DFT results

formula; space group; functional; volume [Å³ per atom]
Pb2SeTe; I4_1/amd; optB88-vdW; 32.5
AuCoS2; P2/c; MACE-MPA-0 (machine-learned potential); 16.9